Computed values

According to r2SCAN ΔSCF on r2SCAN+rVV10 geometries, an N atom (in C12H30N4W; bonded to 2 C and W, and to Hf of the surface; N-C 1.47 Å, N-W 2.14 Å, N-surface Hf 2.43 Å) of reacted W(NtBu)2(NMe2)2 (turned into C12H31N4OW (with OH from the slab, on Hf and O)) on hydroxylated monoclinic HfO2 (-111) facet with 2.3 terminal OH and 2.3 μ-OH groups per nm² (coverage 0.57 × 10¹⁴ cm⁻²) (remark: its lab check passed, but had no case like this; other products may be lower) has a BE(N 1s) relative to E_vac of the surface prior to adsorption (single-line experimental calibration) of 403.36 eV.
According to RPBE ΔSCF on r2SCAN+rVV10 geometries, an N atom (in H3N2; bonded to H and N, and to 2 Ta of the surface) of the adsorbed product of the step N2H4 → NHNH2* + H* (N2H4 dissociates at a bond to H) on bare Ta(110) (coverage 0.81 per nm²) (remark: the product may have lower forms) has an EB(N 1s) (EF = 0, calibrated to one experimental line) of 399.23 eV.
At the r2SCAN ΔSCF on r2SCAN+rVV10 geometries level, a surface N atom (bonded to H and 3 Ti, and to Ti of the adsorbate; 0.1 Å above the adsorbate-free surface's top heavy atom; one of 2 alike) beside the adsorbed product of the step N-TiCl3* + H → N-TiCl2* + HCl (earlier: TiCl4 binds at N-H and loses Cl as HCl) on (111) face of TiN with NH filling all positions of the missing next nitrogen layer (coverage 1.08 × 10¹⁴ cm⁻²) (remark: its lab check passed, but had no case like this; an idealized termination; the product may have lower forms) shows an EB(N 1s) (EF = 0, calibrated to one experimental line) of 397.16 eV, a N 1s BE shift from the substrate signal of -0.06 eV, a N 1s CLS in the initial-state approximation, relative to the substrate peak of -0.54 eV and a final-state term of ΔEB(N 1s) relative to the substrate peak of 0.48 eV.
At the r2SCAN ΔSCF on r2SCAN+rVV10 geometries level, an N atom (in C3CoNO4; bonded to O and Co, and to Ir of the surface) of reacted Co(CO)3(NO) (split into C2CoNO3 (on Ir) and CO (on Ir and O)) on Ir(111), with a quarter layer of O in fcc hollows (2×2) (coverage 0.98 per nm²) (remark: its lab check passed, but had no case like this; other products may be lower) shows an EB(N 1s) (EF = 0, calibrated to one experimental line) of 400.03 eV.
At the r2SCAN ΔSCF on r2SCAN+rVV10 geometries level, an N atom (bonded to 2 C and Ta; one of 3 alike) of intact adsorbed Ta(NMe2)5 on clean m-ZrO2(-111) (coverage 0.75 × 10¹⁴ cm⁻²) (remark: its lab check passed, but had no case like this; partly dissociated, with a bond stretched by over 18%) shows a BE(N 1s) relative to E_vac of the surface prior to adsorption (single-line experimental calibration) of 403.13 eV.
At the PBEsol ΔSCF on r2SCAN+rVV10 geometries level, a surface N atom (bonded to 4 Al; 0.1 Å below the adsorbate-free surface's top heavy atom) beside intact adsorbed Mo(CO)6 on clean AlN(10-10) slab (coverage 1.08 × 10¹⁴ cm⁻²) (remark: its lab check passed, but had no case like this; a bond of the surface opens) shows a BE(N 1s) relative to E_vac of the surface prior to adsorption (single-line experimental calibration) of 401.32 eV and a N 1s BE shift from the substrate signal of -0.03 eV.
According to r2SCAN ΔSCF on r2SCAN+rVV10 geometries, an N atom (in a molecule with no bond to the surface; bonded to 2 H and C; accepting an H bond from O) of intact adsorbed (3-aminopropyl)triethoxysilane on hydroxylated α-Al2O3(0001) (15.3 bridging OH/nm²) (coverage 0.73 × 10¹⁴ cm⁻²) (remark: its lab check passed, but had no case like this) has a BE(N 1s) relative to E_vac of the surface prior to adsorption (single-line experimental calibration) of 403.86 eV.
At the r2SCAN ΔSCF on r2SCAN+rVV10 geometries level, an N atom (in C2H8N, which has no bond to the surface; bonded to 2 H and 2 C; donating 2 H bonds to O) of reacted HNMe2 (turned into C2H8N (with H from the slab, with no bond to the surface)) on TiO2(001) (anatase, hydroxylated, terminal OH at 4.7 nm⁻²) (coverage 0.78 × 10¹⁴ cm⁻²) (remark: the real surface's full reconstruction is left out; other products may be lower) shows a BE(N 1s) relative to E_vac of the surface prior to adsorption (single-line experimental calibration) of 407.10 eV.
At the RPBE ΔSCF on r2SCAN+rVV10 geometries level, a surface N atom (bonded to 4 Ta, and to Si of the adsorbate; 0.3 Å above the adsorbate-free surface's top heavy atom) beside intact adsorbed SiH2Cl2 on bare cubic TaN(100), distorted (coverage 0.65 per nm²) (remark: its lab check passed, but had no case like this; the thin slab distorts; the surface is metastable, as it has a lower form; the slab is probably too thin, so it may be 0.4 eV off; at best metastable, as a reacted form is lower) shows an EB(N 1s) (EF = 0, calibrated to one experimental line) of 398.35 eV and a N 1s BE shift from the substrate signal of -0.10 eV.
At the HSE06 ΔSCF on r2SCAN+rVV10 geometries level, an N atom (in CH5GaN; bonded to 2 H and Ga; accepting an H bond from O) of the adsorbed product of the step O-GaMe2* + NH3 → O-GaMe(NH2)* + CH4 (earlier: GaMe3 binds at O-H and loses Me as CH4) on α-cristobalite SiO2(101) slab with single (Q3) silanols at a coverage of 4.9 nm⁻² (coverage 0.61 × 10¹⁴ cm⁻²) (remark: its lab check passed, but had no case like this; the product may have lower forms) shows a BE(N 1s) relative to E_vac of the surface prior to adsorption (single-line experimental calibration) of 404.49 eV.
At the r2SCAN ΔSCF on r2SCAN+rVV10 geometries level, an N atom (in C6H18N3Zr; bonded to 2 C and Zr; accepting an H bond from O; one of 3 alike) of the adsorbed product of the step O-H* + Zr(NMe2)4 → O-Zr(NMe2)3* + HNMe2 on am-Ta2O5 with a surface OH concentration of 4.7 per nm² (coverage 0.79 × 10¹⁴ cm⁻²) (remark: its lab check passed, but had no case like this; one small patch, and a learned potential made the glass; the surface is metastable, as it has a lower form; the product may have lower forms) shows a BE(N 1s) relative to E_vac of the surface prior to adsorption (single-line experimental calibration) of 402.56 eV.
At the PBEsol ΔSCF on r2SCAN+rVV10 geometries level, an N atom (in C8H24HfN4; bonded to 2 C and Hf, and to Ge of the surface) of reacted Hf(NMe2)4 (turned into C8H24ClHfN4 (with Cl from the slab, on Ge)) on Cl/Ge(100)-(2×1) (1 ML, one Cl per dimer atom) (coverage 0.78 × 10¹⁴ cm⁻²) (remark: its lab check passed, but had no case like this; other products may be lower) shows a BE(N 1s) relative to E_vac of the surface prior to adsorption (single-line experimental calibration) of 404.41 eV.